K2Li(NH2)3 (P42/m) by r2SCAN meta-GGA => K 3p PDOS per atom integrated over occupied states 6.0, centre of gravity of the occupied K 3p states with respect to the top of the valence band -12.86 eV, N 2p PDOS per atom integrated over occupied states 4.5, centre of gravity of the occupied N 2p states with respect to the top of the valence band -2.50 eV, H 1s PDOS per atom integrated over occupied states 0.4, centre of gravity of the occupied H 1s states with respect to the top of the valence band -5.73 eV
C6H5N5 (Cc) by r²SCAN+rVV10 => C 2p PDOS per atom integrated over occupied states 2.8, centre of gravity of the occupied C 2p states with respect to the top of the valence band -4.82 eV, H 1s PDOS per atom integrated over occupied states 0.7, centre of gravity of the occupied H 1s states with respect to the top of the valence band -5.89 eV, N 2p PDOS per atom integrated over occupied states 3.4, centre of gravity of the occupied N 2p states with respect to the top of the valence band -3.61 eV
Fe6RhSi (P4/mmm) by r2SCAN meta-GGA => Fe 3d PDOS per atom integrated over occupied states 6.7, mean energy of the filled iron 3d states measured from the Fermi level -2.75 eV, Rh 4d PDOS per atom integrated over occupied states 8.3, mean energy of the filled rhodium 4d states measured from the Fermi level -3.39 eV, Si 3p PDOS per atom integrated over occupied states 3.3, mean energy of the filled silicon 3p states measured from the Fermi level -4.63 eV
RaLaBr5 (C2/c) by r²SCAN+rVV10 => La 5d PDOS per atom integrated over occupied states 1.6, La 4f PDOS per atom integrated over occupied states 0.2, centre of gravity of the occupied La 4f states with respect to the top of the valence band -1.33 eV, Br 4p PDOS per atom integrated over occupied states 5.5, centre of gravity of the occupied Br 4p states with respect to the top of the valence band -1.66 eV